{"formula": "the gas-phase dissociative electron attachment e⁻ + SiMe2Cl2 → SiMeCl2⁻ + CH3", "xc": "PBE0-D3(BJ)//ωB97X-D3(BJ)", "remark": "not checked against measurements", "thermochemical threshold at 0 K [eV]": 1.78}
{"formula": "tungsten impurity at the (11-24)[1-100] symmetric tilt boundary in hexagonal close-packed ruthenium", "case": "substituting for Ru 1.2 Å from the boundary plane, one solute atom per 0.65 nm²", "xc": "r2SCAN", "remark": "this method missed its lab check", "segregation energy ΔE_seg from a bulk Ru substitutional site (negative if bound) [eV]": -0.05}
{"formula": "gaseous Ni(C2H4)", "case": "name: (ethylene)nickel", "xc": "binary-encounter-Bethe (BEB) theory on Hartree-Fock orbitals with an ωB97M-V threshold", "remark": "not checked against measurements; its ionization threshold is unsure; Hartree-Fock's electronic state may differ from DFT's", "k_iz (Maxwellian, T_e = 2 eV) [m³/s]": 5.6e-16, "k_iz (Maxwellian, T_e = 3 eV) [m³/s]": 2.9e-15, "k_iz (Maxwellian, T_e = 5 eV) [m³/s]": 1.4e-14, "k_iz (Maxwellian, T_e = 10 eV) [m³/s]": 6.2e-14}
{"formula": "SiO2 on the polar planes of SiC (4H polytype, model 4)", "case": "O atom (bonded to 1 H at 1.01 Å and 2 Si at 1.76 to 1.77 Å; 3.2 Å from the defect's centre; 0.9 Å into the amorphous SiO2 from the interface at the Si face (0001) of 4H-SiC) at a regular C-C bond (charge +2; 1.2 Å into the 4H-SiC from the interface at the Si face (0001) of 4H-SiC) in a stack", "xc": "r2SCAN ΔSCF on HSE06 geometries", "remark": "atoms' shifts narrowly missed their lab check; one small model of the interface; a bond of the stack has broken", "O 1s core-level shift (CLS) referenced to the same atom in the defect-free cell [eV]": 3.43}
{"formula": "β-Si3N4", "sg": "P63/m", "case": "interstitial Zn", "xc": "r2SCAN", "Bader charge on Zn for defect charge state q = +2 [e]": 1.18, "Bader charge on Zn for defect charge state q = +1 [e]": 0.64, "Bader charge on Zn for defect charge state q = 0 [e]": 0.06, "Bader charge on Zn for defect charge state q = -2 [e]": 0.07}
{"formula": "gas-phase reaction PH2(tBu) → P(tBu) + H2", "xc": "PBE0-D3(BJ)", "remark": "not checked against measurements", "298 K reaction enthalpy [kJ mol⁻¹]": 224.1, "reaction entropy ΔS_r (298 K, 1 bar) [J/(mol K)]": 121}
{"formula": "gas-phase reaction V(NtBu)(OH)3 → V(NtBu)(OH)2 + OH", "xc": "ωB97M(2)//PBE0-D3(BJ)", "remark": "not checked against measurements", "BDE_298 [kJ mol⁻¹]": 420.6}
{"formula": "amorphous In-Ga-Zn-O (In:Ga:Zn = 3:1:1)", "case": "O atom (bonded to 1 In and 3 Zn; 3.08 Å from the defect) at interstitial H (charge +1; as a hydroxyl; nearest metals Zn at 2.4 Å, Zn at 2.4 Å, In at 2.6 Å, Zn at 2.8 Å and Zn at 2.9 Å)", "xc": "r2SCAN", "remark": "not checked against measurements; a learned potential made the glass; without the cell's charged background, about 0.2 eV higher per unit of positive charge; with the core hole its sign may differ", "O 1s XPS binding energy shift (initial-state approximation) referenced to the mean of all O sites in the defect-free film [eV]": 0.07, "initial-state contribution to the O 1s binding energy shift, referenced to the same atom with no defect present [eV]": 0.25}
{"formula": "gas-phase dissociative electron attachment e⁻ + Cu(acac)(PH3) → Cu(acac)⁻ + PH3", "case": "acac: acetylacetonato", "xc": "r2SCAN-D4//ωB97X-D3(BJ)", "remark": "not checked against measurements", "thermochemical threshold at 0 K [eV]": 1.16}
{"formula": "P substituting for Al at the coincidence interface of Al3Sc(111) with Ta-terminated WC-type TaN(0001)", "case": "one solute atom per 0.87 nm², matched at 1:4 surface cells, rotated by 0°, TaN strained by -1.6% and -1.6%", "xc": "PBEsol", "remark": "the same calculation in r2SCAN missed its lab check; an idealized interface, with no sites tried inside the TaN; the conductor would break within itself first", "effect of solute on work of separation, per solute atom, Rice-Wang (positive = cohesion-enhancing, negative = embrittling), TaN-side fracture surface carrying the solute [eV]": -0.93}
{"formula": "β-ZrF4(100)", "case": "reaction Zr* + 4 F* + 4 SiH4(g) → Zr vacancy + ZrH4(g) + 4 SiH3F(g) at a top Zr atom (originally bonded to 6 F), 1.54 nm² cell", "xc": "rev-vdW-DF2//r2SCAN+rVV10", "remark": "r2SCAN+rVV10 missed its lab check on which materials etch", "net reaction energy per atom removed [eV]": 7.72}
{"formula": "ordered Mg0.5Zn0.5O", "sg": "Pmc21", "case": "As-for-Zn substitution, an ordered alloy", "xc": "G0W0@r2SCAN + r2SCAN relaxation energies", "remark": "an unsure finite-size correction; the host's gap may be too narrow; not converged with the cell's size; not checked against measurements", "E(1+/3+) - E_VBM [eV]": 2.09}
{"formula": "gaseous AlH2(CH3CH(CH3)O)", "xc": "ωB97X-D3(BJ)", "μ [D]": 1.07}
{"formula": "cuprite (copper(I) oxide)", "case": "Na interstitial", "xc": "HSE06", "nearest-neighbour Na–O distance, charge state +1 [Å]": 2.27, "nearest-neighbour Na–O distance, charge state 0 [Å]": 2.23}
{"formula": "cyclo[C(CHCH2)CHCHCHCHCH]_ad + O_ad → cyclo[C(CHCH)CHCHCHCHCH]_ad + OH_ad on the (321) surface of Mo", "xc": "rev-vdW-DF2", "remark": "this method missed its lab check", "reaction barrier referenced to the separately adsorbed reactants [eV]": 1.44}
{"formula": "Mo(HF)NF* → MoNF* + HF* on the Mo/N-terminated β-Mo2N(001) surface", "xc": "RPBE//rev-vdW-DF2", "remark": "no saddle, as the path falls straight to the products; the top lies below the separated reactants or products", "energy of the highest point on the proposed path relative to the adsorbed reactant [eV]": -0.18}
{"formula": "OH-terminated amorphous SiO2 (4.1 OH nm⁻²)", "case": "etch step (*O)3SiF + CF2(g) → (*O)2SiF-CF2-*O (CF2 inserting into the Si-O back bond), at a site with one Si that starts bonded to F at 1.56, O at 1.61, O at 1.62 and O at 1.63 Å, whose 1.61 Å bond breaks, 1.45 nm² cell", "xc": "HSE06-D3(BJ)//r2SCAN+rVV10", "remark": "one patch of a glass that a learned potential made; one site of one small amorphous model; the surface is metastable, as it has a lower form", "computed initial thin-slab band gap including surface states [eV]": 7.30, "E_HOMO − E_vac of the slab before reaction [eV]": -9.00, "E_LUMO − E_vac of the slab before reaction [eV]": -1.70, "computed thin-slab band gap including surface states at the transition state [eV]": 5.80, "computed thin-slab energy gap with the products still on the surface, taking surface states into account [eV]": 7.33}
{"formula": "pair of neutral K and Te atoms in vacuum", "case": "lowest electronic state found, head-on collision, by centre-of-mass energy", "xc": "scalar-relativistic Hartree-Fock", "remark": "not checked against measurements", "minimum approach distance at an energy of 1 eV [Å]": 2.356, "minimum approach distance at an energy of 3 eV [Å]": 2.164, "minimum approach distance at an energy of 10 eV [Å]": 1.844, "minimum approach distance at an energy of 30 eV [Å]": 1.502, "minimum approach distance at an energy of 100 eV [Å]": 1.167, "minimum approach distance at an energy of 300 eV [Å]": 0.866}
{"formula": "baddeleyite-type hafnia", "case": "Fe-for-Hf substitution, net spin 4 μB at charge 0 and 5 μB at charge -1", "xc": "HISS", "remark": "the spin is unsure; such values missed their lab check", "E(q = 0, R_eq of q = -1) − E(q = 0, R_eq of q = 0) [eV]": 0.91, "Huang–Rhys factor S for relaxation in charge state 0 from the geometry of charge state -1": 23, "effective vibrational energy ħΩ of the charge 0 state along the 0/-1 configuration coordinate [meV]": 32, "E(q = -1, R_eq of q = 0) − E(q = -1, R_eq of q = -1) [eV]": 1.28, "Huang–Rhys factor S for relaxation in charge state -1 from the geometry of charge state 0": 32, "effective vibrational energy ħΩ of the charge -1 state along the 0/-1 configuration coordinate [meV]": 34}
{"formula": "Ni substituting for one Nb atom at a depth of 4.1 Å in Si-terminated NbSi2(10-12)", "xc": "r2SCAN+rVV10 on rescaled rev-vdW-DF2 geometries", "remark": "the same calculation in rev-vdW-DF2 missed its lab check on pure metals", "energy change on replacing one Nb with Ni (solid Nb and ferromagnetic solid Ni reservoirs) [eV]": 2.66}
{"formula": "gas-phase electron-impact dissociative ionization MoH2Cl3 + e⁻ → MoH2Cl2⁺ (rearranged) + Cl + 2e⁻", "xc": "PBE0-D3(BJ)//ωB97X-D3(BJ)", "remark": "not checked against measurements; a ground state's spin is unsure", "thermochemical threshold at 0 K [eV]": 11.97}
{"formula": "GeCl4 adsorbed on Ir(111), with a quarter layer of O in fcc hollows (2×2)", "case": "coverage 0.98 per nm², reacted: split into GeCl (on Ir) and 3 × Cl (on Ir), 3 Ge-Cl bonds opened", "xc": "rev-vdW-DF2", "remark": "not checked against measurements; other products may be lower", "adsorption energy with surface reaction, referenced to the gas-phase molecule (exothermic negative) [eV]": -2.28}
{"formula": "amorphous In-Ga-O with In:Ga = 1:5", "case": "O atom (bonded to 1 In and 2 Ga; 3.31 Å from the defect) at an O vacancy holding one H (charge -1; as H on metal; the missing O was bonded to 3 Ga; nearest metals Ga at 1.6 Å, In at 1.8 Å, Ga at 2.1 Å, Ga at 3.1 Å and Ga at 3.4 Å)", "xc": "LAK on r2SCAN geometries", "remark": "such values missed their lab check; a learned potential made the glass; metals trap two of the electrons, and in HSE06 such forms are almost never as stable as charge +1", "¹⁷O C_Q [MHz]": 4.63}
{"formula": "diamond cubic Si", "sg": "Fd-3m", "case": "interstitial F next to interstitial O, charge -1, Cs symmetry", "xc": "HSE06 at r2SCAN's lattice", "average distance between the defect O and its 2 neighbouring Si atoms in a supercell of 64 lattice sites sampled at a single k-point [Å]": 1.643, "bond length r(F–Si) at the defect centre (64-site cell, one-point Brillouin-zone sampling) [Å]": 1.843}